With HSE06 fit to orders, we obtain for chromium(II) orthosilicate (Cr2SiO4) in Fddd, #70 (transition: Néel) a mean-field Néel temperature T_N from HSE06 energy mapping of 803 K, a Weiss temperature θ from exchange constants fitted to HSE06 spin-configuration energies of -848 K, a spin-wave bandwidth (HSE06, total-energy mapping) of 49 meV and a magnon speed from a fit to HSE06 energies of magnetic configurations of 17.0 km/s.
Calculations on CuMnO2 in C2/m (transition: Néel) with HSE06 fit to orders yield a mean-field Néel temperature T_N from HSE06 energy mapping of 149 K, a Weiss temperature θ from exchange constants fitted to HSE06 spin-configuration energies of -164 K, a spin-wave bandwidth (HSE06, total-energy mapping) of 19 meV and a magnon speed from a fit to HSE06 energies of magnetic configurations of 8.2 km/s.